Computed values

compound	symmetry	case	method	surface formation energy [J/m2]
TaNb2W2Mo	Cmmm	(010) surface, 11.4 Å film	PET-OMat-S (machine-learned potential)	2.55